With transition-state theory on HSE06-D3(BJ)//r2SCAN+rVV10, we obtain for the reaction Hf(NO3)4 → Hf(NO3)3* + NO3* at a full inhibitor layer of aniline (bound by aniline + OH* → C6H6N* + H2O; 4.2 per nm²) on amorphous HfO2 film surface with an areal OH density of 6.7/nm² (lateral cell area 1.19 nm², under 10 Pa of gas) (remark: not checked against measurements; a higher saddle may lie on the way; from a constrained structure, not a true saddle; one patch of a glass that a learned potential made; other bonds change too; the product can fall back, so it assumes a further step that takes 1 s; with estimated vibrations) a log10 of the net rate per site in s⁻¹ at 150 °C, ignoring competing reactions of -37.3, a log10 of the net rate per site in s⁻¹ at 250 °C, ignoring competing reactions of -33.3 and a log10 of the net rate per site in s⁻¹ at 350 °C, ignoring competing reactions of -30.5. Calculations on the reaction [C4H10O3P]* + Mo(CO)6 → [C4H10O3P]Mo(CO)5* + CO at a full inhibitor layer of butylphosphonic acid (bound by BuPO3H2 → PC4H10O3* + ½ H2; 5.6 per nm²), less one molecule per cell, on bare TiN(100) surface (lateral cell area 1.78 nm², under 10 Pa of gas) with transition-state theory on r2SCAN+rVV10 (remark: not checked against measurements; from a constrained structure, not a true saddle; its electronic state is in doubt; the final products' energy is unknown; with estimated vibrations) yield a log10 of the net rate per site in s⁻¹ at 150 °C, ignoring competing reactions of -40.8, a log10 of the net rate per site in s⁻¹ at 250 °C, ignoring competing reactions of -33.4 and a log10 of the net rate per site in s⁻¹ at 350 °C, ignoring competing reactions of -28.3. With transition-state theory on optB88-vdW//r2SCAN+rVV10, we obtain for the reaction Hf(MeCp)2Me(OMe) → Hf(MeCp)2(OMe)* + Me* (Hf(MeCp)2Me(OMe) = methoxo(methyl)bis(methylcyclopentadienyl)hafnium) at a full inhibitor layer of aniline (bound by aniline → C6H6N* + ½ H2; 2.7 per nm²), less one molecule per cell, on bare W(110) slab (lateral cell area 1.48 nm², under 10 Pa of gas) (remark: not checked against measurements; a lower path may exist; a product has no bond to the surface, and might desorb; an unconfirmed saddle; with estimated vibrations) a log10(k_rev/s⁻¹) at 250 °C of 6.5. With rev-vdW-DF2//r2SCAN+rVV10, we obtain for the reaction [C4H9O3Si]H* + RuO4 → [C4H9O3Si]RuO3(OH)* at a full inhibitor layer of butyltrihydroxysilane (bound by Si(nBu)(OH)3 → SiC4H11O3* + ½ H2; 5.1 per nm²), less one molecule per cell, on bare Ru(0001) slab (1.57 nm² supercell) (remark: not checked against measurements; other bonds change too; the reference layer relaxed to a lower form) an energy of the adsorbed products relative to the separated reactants of -3.92 eV.